Simulation summary

[WC] tetragonal ordered Ge0.5Si0.5C (space group P-4m2): volume = 11.1 Å³ per atom
[DFT (PBEsol)] tetragonal ordered In0.5Al0.5P (space group P-4m2), +0.5% biaxial strain in the (110) plane: volume = 22.9 Å³ per atom